Calculated properties

Compound  Space group  Case  Theory  Remark  Result  measured
LaAlPb  I4_1md  -  DFT-PBE  -  volume per atom 28 A^3/atom  -
Pb2ZnSe3  Immm  -  PET-OMat-S (machine-learned potential)  -  volume per atom 26 A^3/atom  -
SnSiO4  P2_1/c  external pressure of 5 GPa  revTPSS  -  theoretical minimum vertical band gap 2.503 eV  -
CsBa2AsBr2  P-6m2  biaxially strained by -0.75% in the (0001) plane  DFT-PBE  -  lattice constant a 4.683 Å; lattice parameter c 13.16 Å; calculated density 4.265 g/cm³; average nearest-neighbor distance 3.430 Å; distance from arsenic to the closest atom in its first coordination shell 3.268 Å; longest As–neighbour distance in the first coordination sphere 3.268 Å  -
Au5HBr4  I4/mmm  -  rVV10  -  E_f 0.0 eV atom⁻¹  -
alpha-quartz SiO2  -  uniaxial strain ∥ [1-100]: +2%  DFT-PBE  -  E_strained − E_unstrained 1.252 meV/atom; axial stress under uniaxial loading (tensile positive) 1.527 GPa  -
Ga3AlPAs3  Cm  -  GFN1-xTB (tight binding)  -  volume per atom 23 A^3/atom  -
Ag3BO3  R32  uniaxial strain ∥ [0001]: -2.4%  DFT-PBEsol  -  E_strained − E_unstrained 1.458 meV/atom; axial stress under uniaxial loading (tensile positive) -1.382 GPa  -
Na2TaNbO6  P4/m  -  DFT-PBE  -  calculated density 5.644 g/cm³; average nearest-neighbor distance 2.104 Å; lattice constant a 5.542 Å; lattice parameter c 3.984 Å; Na-site bond length averaged over the 8 nearest neighbours 2.659 Å  -
Nb2AlC MAX phase  P63/mmc  at 6 GPa  DFT-PBE  -  lattice constant a 3.083 Å; lattice parameter c 13.80 Å; calculated density 6.572 g/cm³; average nearest-neighbor distance 2.337 Å; distance from carbon to the closest atom in its first coordination shell 2.172 Å; longest C–neighbour distance in the first coordination sphere 2.172 Å  Nb2AlC (P63/mmc) at ambient pressure: a = 3.107, c = 13.888 Å (polycrystal, aluminium-poor samples), density 6.34 g/cm³ (polycrystal)
SnO2  C2/c  -  optB88-vdW  doubtful  hole effective mass (harmonic mean over directions) 1.214 m_0  -
ZrGe3O8  C222  -0.5% biaxial strain in the (001) plane  PET-OMat-S (machine-learned potential)  -  volume per atom 12 A^3/atom  -
NaNdS2  R-3m  +1% biaxial strain in the (0001) plane  revPBE  -  theoretical band-gap energy 0.0 eV  -
Ga4Al2P5Sb  Pm  -  DFT-HSE06  -  theoretical minimum vertical band gap 1.359 eV  -
SnGe2Si2  R3m  -3.6% biaxial strain in the (0001) plane  PET-OMAD-S (machine-learned potential)  -  volume per atom 23 A^3/atom  -
CuGaSSe  I2_12_12_1  -  DFT-PBE  -  lattice constant a 5.515 Å; b-axis lattice constant 5.552 Å; lattice parameter c 11.01 Å; calculated density 4.815 g/cm³; average nearest-neighbor distance 2.359 Å  -